Simulation summary

1. rhombohedral CsTlBr2 (cesium thallium bromide) [No. 166], point defect Cl(Br), 1 of 14 replaced: SCAN+rVV10 (remark: doubtful: it includes the strain energy of another functional's geometry) ΔE_sub -0.2 eV
2. MgSc2B6 [P6/mmm]: PBEsol C33 368.6 GPa, C44 151.6 GPa, Poisson's ratio (Voigt–Reuss–Hill average) 0.132, longitudinal sound speed in the polycrystalline material 11.15 km s⁻¹, transverse sound velocity vt of the polycrystalline aggregate 7.263 km s⁻¹, Debye temperature (elastic) 1111 K